Calculated properties

* low-density amorphous structure of InGaZnO4 at 4.75 grams per cubic centimetre, O atom (neighbours In at 2.09 Å (which has 5 O), In at 2.14 Å (5 O), In at 2.22 Å (5 O), In at 2.32 Å (5 O); 2.66 Å from the defect) at an O vacancy (charge +2; the missing O was bonded to 3 In; nearest metals In at 2.3 Å, In at 2.5 Å, In at 2.7 Å, Ga at 3.2 Å and Ga at 3.6 Å): r²SCAN (remark: such values missed their lab check; a learned potential made the glass) quadrupole coupling C_Q of ¹⁷O -3.13 MHz, field-gradient asymmetry η 0.57